DFT results

| Compound | Symmetry | Method | Elastic tensor component C44 [GPa] | Voigt-Reuss-Hill Poisson ratio ν_VRH | Polycrystalline longitudinal elastic wave velocity v_l [km s⁻¹] | Polycrystalline shear wave velocity [km s⁻¹] | Debye temperature Θ_D from the average sound velocity [K] | observed |
|---|---|---|---|---|---|---|---|---|
| tungsten | Im-3m, #229 | DFT (PBEsol) | 153.1 | 0.290 | 5.249 | 2.852 | 378.4 | C44 151.4 GPa (cubic, single crystal, 293 K), Poisson's ratio 0.28 (bulk), longitudinal speed of sound 5.319 km/s, transverse speed of sound 2887 m/s (293 K, annealed), Debye temperature 400 K (low-temperature value) |